First-principles data

1. Y2Ga3Al3 (space group R-3m): MACE-MPA-0 (machine-learned potential) shear modulus (Hill average) 39.45 GPa, Young's modulus (Hill average) 99.32 GPa, elastic constant C11 108.8 GPa, elastic constant C12 38.45 GPa, elastic constant C13 48.73 GPa, elastic constant C33 133.3 GPa
2. MgHgZn2S4 (space group Cm): HSE06 shear modulus (Hill average) 24.76 GPa, Young's modulus (Hill average) 65.94 GPa, Poisson's ratio (Hill average) 0.332, longitudinal speed of sound in a polycrystal 4.645 km/s, transverse speed of sound in a polycrystal 2.332 km/s, elastic Debye temperature 277.6 K
3. MgRh6SiAs3 (space group P-6m2): PET-OMAD-S (machine-learned potential) shear modulus (Hill average) 61.46 GPa, Young's modulus (Hill average) 166.4 GPa, elastic constant C11 291.3 GPa, elastic constant C12 147.1 GPa, elastic constant C13 149.0 GPa, elastic constant C33 239.0 GPa
4. CaPt3Ga2 (space group P6/mmm): HSE06 shear modulus (Hill average) 76.67 GPa, Young's modulus (Hill average) 195.8 GPa, elastic constant C11 244.9 GPa, elastic constant C12 80.12 GPa, elastic constant C13 92.58 GPa, elastic constant C33 304.3 GPa